DFT results

Calculations on Rh replacing Ga in InGaZnO4 (P2/m) (Ga and Zn ordered in rows, charge 0, spin 1, about Cs symmetry, nucleus: Rh with 5 O at 2.01 to 2.05 Å, part of the defect and with the most spin) with r²SCAN on HSE06 geometries yield a spin density integrated over the atom's Voronoi cell of 1.427 electrons. With r²SCAN on HSE06 geometries, we obtain for Ag replacing Hf in ordered Hf0.5Zr0.5O2 (Pc) (polar orthorhombic phase, Hf and Zr in alternate (001) planes, charge 0, spin 1/2, about C1 symmetry, nucleus: Hf with 8 O at 2.04 to 2.69 Å, 2.69 Å from the atom with the most spin) a spin density integrated over the atom's Voronoi cell of -0.008 electrons. Calculations on antisite Ga on the P sublattice in zincblende GaP (charge +1, spin 3/2, about Td symmetry, nucleus: Ga with 4 P at 2.35 to 2.37 Å, 5.97 Å from the atom with the most spin, mean of 12 alike) with HSE06 (remark: the ground state is unsure) yield a spin density integrated over the atom's Voronoi cell of 0.017 electrons, a s-orbital spin population in the atom's PAW sphere of 0.003 electrons, an integrated p spin density inside the atomic PAW sphere of 0.012 electrons and a d-projected spin magnetization within the atom's PAW sphere of 0.004 electrons. With r²SCAN on HSE06 geometries, we obtain for Sr on Hf's site next to Ta on Hf's site in HfO2 (Pca21) (charge -2, spin 1/2, about C1 symmetry, nucleus: Hf with 7 O at 1.95 to 2.28 Å, 3.96 Å from the atom with the most spin) (remark: the electron may be partly the host's own) a spin density integrated over the atom's Voronoi cell of 0.006 electrons. Calculations on Hf replacing Zr complexed with La replacing Zr in monoclinic ZrO2 (P21/c) (charge 0, spin 1/2, about C1 symmetry, nucleus: Hf with 7 O at 2.02 to 2.50 Å, part of the defect, 2.04 Å from the atom with the most spin) with r²SCAN on HSE06 geometries (remark: a lower, rearranged state exists) yield a spin density integrated over the atom's Voronoi cell of -0.013 electrons. With r²SCAN on HSE06 geometries, we obtain for Ti replacing Ga in ZB GaAs (charge 0, spin 1/2, about D2d symmetry, nucleus: Ti with 4 As at 2.51 to 2.52 Å, part of the defect and with the most spin) a spin density integrated over the atom's Voronoi cell of 0.964 electrons. Calculations on substitutional S complexed with substitutional Zn in diamond cubic Si (Fd-3m) (charge +1, spin 1/2, about Cs symmetry, nucleus: Si with 4 Si at 2.35 to 2.36 Å, 3.81 Å from the atom with the most spin, mean of 2 alike, the lower in isotropic coupling's size of 2 such) with HSE06 (remark: probably depends on the cell's size) yield a spin density integrated over the atom's Voronoi cell of 0.015 electrons, a s-orbital spin population in the atom's PAW sphere of 0.001 electrons and an integrated p spin density inside the atomic PAW sphere of 0.007 electrons. Calculations on Mo on Si's site in 3C-SiC (F-43m) (3C polytype, charge 0, spin 1, about Td symmetry, nucleus: Si with 4 C at 1.89 Å, 4.36 Å from the atom with the most spin, mean of 6 alike) with r²SCAN on HSE06 geometries yield a spin density integrated over the atom's Voronoi cell of 0.000 electrons.